Computed values

crystal  symmetry  method  result
orthorhombic BaPb  No. 63  DFT-r2SCAN  density 6.85 g/cm³; energy above competing phases -56 meV/atom; cohesive energy 3.22 eV/atom; states at Fermi level 0.28 per eV per atom
KBa2SbS4  Cm  r²SCAN+rVV10  volume 31.1 Å³ per atom
monoclinic Ca2InS2Cl3  No. 12  DFT-r2SCAN  calculated band gap 2.35 eV
monoclinic PbLaO2Cl  No. 12  DFT-r2SCAN  volume 21.2 Å³ per atom